Calculated properties

| Compound | Symmetry | Functional | Result |
|---|---|---|---|
| orthorhombic CoNb<sub>3</sub>C | Cmcm | r²SCAN | ⟨V<sub>Bader</sub>⟩(Nb) 14.4 Å^3; ⟨V<sub>Bader</sub>⟩(Co) 16.7 Å^3; ⟨V<sub>Bader</sub>⟩(C) 11.3 Å^3 |
| orthorhombic In<sub>3</sub>Ag<sub>2</sub>Ti<sub>3</sub> | Immm | r²SCAN | ⟨V<sub>Bader</sub>⟩(Ti) 13.6 Å^3; ⟨V<sub>Bader</sub>⟩(Ag) 20.1 Å^3; ⟨V<sub>Bader</sub>⟩(In) 22.6 Å^3 |
| cubic Mn<sub>4</sub>WSc | F-43m | r²SCAN | ⟨V<sub>Bader</sub>⟩(Sc) 10.4 Å^3; ⟨V<sub>Bader</sub>⟩(W) 22.1 Å^3; ⟨V<sub>Bader</sub>⟩(Mn) 14.0 Å^3 |
| orthorhombic RhV<sub>12</sub>Ge<sub>3</sub> | Pmmm | r²SCAN | ⟨V<sub>Bader</sub>⟩(V) 11.5 Å^3; ⟨V<sub>Bader</sub>⟩(Rh) 20.0 Å^3; ⟨V<sub>Bader</sub>⟩(Ge) 18.2 Å^3 |
| Ta3Nb2Ru | Imma | r²SCAN | ⟨V<sub>Bader</sub>⟩(Ta) 16.7 Å^3; ⟨V<sub>Bader</sub>⟩(Nb) 16.4 Å^3; ⟨V<sub>Bader</sub>⟩(Ru) 19.8 Å^3 |
| V4OF11 | P1 | r2SCAN+U | ⟨V<sub>Bader</sub>⟩(V) 7.6 Å^3; ⟨V<sub>Bader</sub>⟩(O) 14.7 Å^3; ⟨V<sub>Bader</sub>⟩(F) 14.1 Å^3 |
| monoclinic CuPd<sub>3</sub>S | P2<sub>1</sub> | r²SCAN | ⟨V<sub>Bader</sub>⟩(Pd) 16.1 Å^3; ⟨V<sub>Bader</sub>⟩(Cu) 11.4 Å^3; ⟨V<sub>Bader</sub>⟩(S) 14.9 Å^3 |
| triclinic RhGd<sub>6</sub>Cl<sub>10</sub> | P-1 | r2SCAN+rVV10 | ⟨V<sub>Bader</sub>⟩(Gd) 18.3 Å^3; ⟨V<sub>Bader</sub>⟩(Rh) 32.8 Å^3; ⟨V<sub>Bader</sub>⟩(Cl) 32.6 Å^3 |
| monoclinic WMg<sub>2</sub>Li<sub>3</sub>O<sub>6</sub> | C2/m | r2SCAN+U | ⟨V<sub>Bader</sub>⟩(Li) 3.0 Å^3; ⟨V<sub>Bader</sub>⟩(Mg) 4.4 Å^3; ⟨V<sub>Bader</sub>⟩(W) 9.5 Å^3; ⟨V<sub>Bader</sub>⟩(O) 14.1 Å^3 |
| LaTaON2 | Fmmm | r²SCAN | ⟨V<sub>Bader</sub>⟩(La) 18.0 Å^3; ⟨V<sub>Bader</sub>⟩(Ta) 9.3 Å^3; ⟨V<sub>Bader</sub>⟩(O) 11.5 Å^3; ⟨V<sub>Bader</sub>⟩(N) 13.4 Å^3 |
| FrCuCl6 | P-1 | r2SCAN+rVV10 | ⟨V<sub>Bader</sub>⟩(Fr) 40.0 Å^3; ⟨V<sub>Bader</sub>⟩(Cu) 11.8 Å^3; ⟨V<sub>Bader</sub>⟩(Cl) 30.4 Å^3 |
| tetragonal GaZnBaGe<sub>2</sub> | I-4m2 | r²SCAN | ⟨V<sub>Bader</sub>⟩(Ba) 25.9 Å^3; ⟨V<sub>Bader</sub>⟩(Zn) 17.7 Å^3; ⟨V<sub>Bader</sub>⟩(Ga) 19.8 Å^3; ⟨V<sub>Bader</sub>⟩(Ge) 24.3 Å^3 |